Computed values

We ran rev-vdW-DF2 on CH3NCH2 adsorbate on Ru/Si-terminated RuSi(110) in the CsCl structure and found that its zero-point energy change on adsorption is 0.07 eV, its net Bader charge on the adsorbate is -0.84 e, its work function change on adsorption (one adsorbate per 0.97 nm²) is -0.58 eV and its highest harmonic wavenumber of the adsorbate is 3009 cm-1.
When Co(CH2CHCH2)(CO)3 on the mixed aluminum/cobalt-terminated CoAl (110) surface is calculated with rev-vdW-DF2, the zero-point energy change on adsorption is -0.09 eV, the net Bader charge on the adsorbate is -0.73 e, the work function change on adsorption (one adsorbate per 1.6 nm²) is 0.25 eV and the highest harmonic wavenumber of the adsorbate is 3052 cm-1.
When ScI3 on the mixed aluminum/scandium-terminated Al3Sc (111) surface is calculated with rev-vdW-DF2, the zero-point energy change on adsorption is 0.02 eV, the net Bader charge on the adsorbate is -0.44 e, the work function change on adsorption (one adsorbate per 1.16 nm²) is 0.25 eV and the highest harmonic wavenumber of the adsorbate is 223 cm-1.
We ran rev-vdW-DF2 on the CH3CH2NHCH3/Ru(10-15) adsorption system and found that its zero-point energy change on adsorption is 0.03 eV, its net Bader charge on the adsorbate is 0.12 e, its work function change on adsorption (one adsorbate per 1.35 nm²) is -0.96 eV and its highest harmonic wavenumber of the adsorbate is 3226 cm-1.
We ran rev-vdW-DF2 on adsorbed CH3 on Al-terminated Al3Ta(110) and found that its zero-point energy change on adsorption is 0.13 eV, its net Bader charge on the adsorbate is -0.73 e, its work function change on adsorption (one adsorbate per 1.4 nm²) is 0.20 eV and its highest harmonic wavenumber of the adsorbate is 3001 cm-1.
When the CH3F/Rh(111) adsorption system is calculated with rev-vdW-DF2, the zero-point energy change on adsorption is 0.02 eV, the net Bader charge on the adsorbate is -0.03 e, the work function change on adsorption (one adsorbate per 1.01 nm²) is -0.54 eV and the highest harmonic wavenumber of the adsorbate is 3041 cm-1.
When CH3CHO adsorbed on Si-terminated CoSi2(111) is calculated with rev-vdW-DF2, the zero-point energy change on adsorption is 0.07 eV, the net Bader charge on the adsorbate is -1.26 e, the work function change on adsorption (one adsorbate per 1.12 nm²) is -0.45 eV and the highest harmonic wavenumber of the adsorbate is 3008 cm-1.
We ran rev-vdW-DF2 on adsorbed HCN on Si-terminated Mo3Si(110) and found that its zero-point energy change on adsorption is 0.07 eV, its net Bader charge on the adsorbate is -1.94 e, its work function change on adsorption (one adsorbate per 1.35 nm²) is -0.05 eV and its highest harmonic wavenumber of the adsorbate is 2859 cm-1.
When HCl on the mixed silicon/titanium-terminated Ti5Si3 (0001) surface is calculated with rev-vdW-DF2 (remark: the program warned about an electronic state), the zero-point energy change on adsorption is 0.04 eV, the net Bader charge on the adsorbate is -0.03 e, the work function change on adsorption (one adsorbate per 1.44 nm²) is -0.32 eV and the highest harmonic wavenumber of the adsorbate is 2685 cm-1.
We ran rev-vdW-DF2 on Sc(acac)3 adsorbed on Sc/Si-terminated ScSi(010) (axes c < a < b) (acac: acetylacetonate) (remark: the program warned about an electronic state) and found that its zero-point energy change on adsorption is -0.1 eV, its net Bader charge on the adsorbate is -2.64 e, its work function change on adsorption (one adsorbate per 1.6 nm²) is 0.17 eV and its highest harmonic wavenumber of the adsorbate is 3106 cm-1.
We ran rev-vdW-DF2 on I adatom on Co(0001) and found that its zero-point energy change on adsorption is 0.01 eV, its net Bader charge on the adsorbate is -0.23 e, its work function change on adsorption (one adsorbate per 0.85 nm²) is -0.30 eV and its highest harmonic wavenumber of the adsorbate is 121 cm-1.
When CH3C(CH3)NH adsorbed on N-terminated ε-TaN(10-11) is calculated with rev-vdW-DF2, the zero-point energy change on adsorption is 0.01 eV, the net Bader charge on the adsorbate is -0.96 e, the work function change on adsorption (one adsorbate per 1.12 nm²) is -0.57 eV and the highest harmonic wavenumber of the adsorbate is 3281 cm-1.
We ran rev-vdW-DF2 on Mo((CH3)3CN)2(N(CH3)2)2 adsorbed on Si-terminated hexagonal MoSi2(10-11) (remark: some starts fell apart, so it may be short-lived) and found that its zero-point energy change on adsorption is 0.17 eV, its net Bader charge on the adsorbate is -1.56 e, its work function change on adsorption (one adsorbate per 1.78 nm²) is -1.35 eV and its highest harmonic wavenumber of the adsorbate is 3105 cm-1.
When the HF/Ir(111) adsorption system is calculated with rev-vdW-DF2, the zero-point energy change on adsorption is 0.02 eV, the net Bader charge on the adsorbate is -0.07 e, the work function change on adsorption (one adsorbate per 1.03 nm²) is 0.62 eV and the highest harmonic wavenumber of the adsorbate is 3611 cm-1.
When RhCl(PF3)2 adsorbed at the Si-terminated (011) face of MnP-structured RhSi, with axes b < a < c is calculated with rev-vdW-DF2, the zero-point energy change on adsorption is -0.01 eV, the net Bader charge on the adsorbate is -1.01 e, the work function change on adsorption (one adsorbate per 1.58 nm²) is 0.34 eV and the highest harmonic wavenumber of the adsorbate is 840 cm-1.
When CH2CHCCH on a NiSi(010) surface terminated by both Ni and Si atoms (indexed with b < a < c) is calculated with rev-vdW-DF2, the zero-point energy change on adsorption is 0.07 eV, the net Bader charge on the adsorbate is -2.06 e, the work function change on adsorption (one adsorbate per 1.16 nm²) is -0.51 eV and the highest harmonic wavenumber of the adsorbate is 3029 cm-1.